Calculated properties

a mean-field microkinetic model on r2SCAN+rVV10//rev-vdW-DF2 (worse than guessing on published processes) run on thermal ALD of Ru on Ru(10-11) from Ru(chd)(CO)3, then N2H4, doses: 10 Pa for 2 s then 100 Pa for 10 s, with 5 s purges, chd: 1,3-cyclohexadiene (remark: this model missed its lab check; the precursor already loosens a ligand as it lands; the model has no sink for the precursor's carbon, so any that stays limits growth; unlimited, CVD-like growth from an endless supply of gas, with solid C favoured) finished: net growth per cycle (GPC) of Ru at 100 °C = 0.33 atoms/nm², net growth per cycle (GPC) of Ru at 200 °C = 300 atoms/nm², net growth per cycle (GPC) of Ru at 300 °C = 33000 atoms/nm², net growth per cycle (GPC) of Ru at 400 °C = 120000 atoms/nm²